ordered Ge0.5Si0.5O2 (I-4), -3% (001) biaxial strain by DFT-PBEsol -> calculated bandgap 4.6 eV
ZrWNi (Imma), spin polarization neglected by DFT (r2SCAN) -> calculated bandgap 0.0 eV
NaGaTe2 (I4/mcm), under 1 GPa by PBE0 -> calculated bandgap 1.4 eV
Sn3Si4Ge7 (R3m), -0.8% (0001) biaxial strain by DFT-PBE -> calculated bandgap 0.0 eV
In2GaAlO6 (R3), +2.4% (0001) biaxial strain by HSE06@PBE -> calculated bandgap 3.3 eV
RuCo2NiSi8 (P4/mmm), under 8 GPa by DFT (r2SCAN) -> calculated bandgap 0.0 eV
FeCoB (Cm), +1.6% axial strain in the [010] direction by LAK -> calculated bandgap 0.0 eV
ordered Ge2.5Si0.5N4 (F-43m), +2% (111) biaxial strain by HSE06@PBE -> calculated bandgap 2.7 eV
InAl2P3 (P3m1), +1.2% shear strain between [0001] and [1-100] by GW (G0W0 from LDA) -> calculated bandgap 1.8 eV
TaMo3As4 (P-6m2) by r²SCAN+rVV10 -> calculated bandgap 0.0 eV
MnFeAu2 (Pmmm) by DFT (r2SCAN) -> calculated bandgap 0.0 eV
InGaSSe (R3m), +1.5% uniaxial strain along [11-20] by r²SCAN+D3(BJ) -> calculated bandgap 1.2 eV